Simulation summary

learned potential, on a structure that it relaxed and DFT didn't gives the (10-10) face of NiAs-type NiBi [P6_3/mmc] an adsorption energy of atomic hydrogen with the structure optimized and evaluated by a machine-learning potential of -0.33 eV, an adsorption energy of atomic oxygen with the structure optimized and evaluated by a machine-learning potential of 1.21 eV and an E_ads(H) − E_ads(O) (MLIP relaxation and energies) of -1.54 eV.

r2SCAN predicts that rhombohedral Eu2BeSiF2 [R3m] has a ρ of 5.85 g/cm³, a cohesive energy of 4.65 eV atom⁻¹ and a total density of states (TDOS) at E_F of 0.342 per eV per atom.

r2SCAN gives tetragonal Ho3RuPt2 [P4/mmm] (remark: 4f moments left out) a net magnetic moment μ of 0.00 μ_B/atom.

PBE gives cubic Ce4Rh3 [I-43d] a volume per atom of 23.6 Å^3/atom.

r²SCAN+rVV10 predicts that orthorhombic Sr2SnF6 [Cmcm] has a formation energy of -3.65 eV atom⁻¹.

r2SCAN gives tetragonal CaBiO2Br [I4mm] a theoretical smallest valence-to-conduction band separation at the same k-point of 2.92 eV.

r²SCAN+rVV10 gives cubic Sr3CdF8 [Pm-3m] a ρ of 4.82 g/cm³, a decomposition energy (negative if stable) of 20 meV per atom and a cohesive energy of 5.01 eV atom⁻¹.

HSE (33% exchange) defect energies with mass action gives ZnTe with 5% CdTe, doped with 10^19.85 cm⁻³ P, grown at 1000 °C with anion share 0.4 a decimal logarithm of the hole number density per cubic centimetre of 19.84, a log10 of the compensating charge density in e/cm³ of 18.11 and a dopant supersaturation of 0.245 eV.

HSE06 predicts that cubic Ag2SeO4 [Fd-3m] has a theoretical smallest valence-to-conduction band separation at the same k-point of 1.99 eV.

r2SCAN gives Si: the Si(001) surface with 3 N and 2 H added, structure c21138 an energy relative to the initial configuration of -3.00 eV.

r²SCAN+rVV10 predicts that tetragonal LuHSe [P4/nmm] has a formation energy of -1.47 eV atom⁻¹.

VASP (PBEsol with hybrid band edges) predicts that WS2 (dopant: Nb, doping density: 10^17.6/cm³, growth: 700 °C at anion share 0.6) (remark: in holes, at the solubility limit) has a log10 doping limit (cm⁻³) of 19.36.

r2SCAN gives orthorhombic NdNiGa2 [Cmmm] a ρ of 7.54 g/cm³, a decomposition energy (negative if stable) of -21 meV per atom and a total density of states (TDOS) at E_F of 0.55 per eV per atom.

r²SCAN+rVV10 gives trigonal EuPb2As2 [P-3m1] a formation energy of -0.69 eV atom⁻¹.

HSE06, with the vacuum from r²SCAN+rVV10 gives the (10-14) surface of TlBO3 [R-3c] a HSE06 depth of the valence band maximum below the vacuum level of 7.91 eV and a HSE06 electron affinity of the most stable surface of 5.60 eV.

PBE gives trigonal La3ThPO5 [P3m1] a ρ of 6.95 g/cm³, a decomposition energy (negative if stable) of 64 meV per atom and a cohesive energy of 6.94 eV atom⁻¹.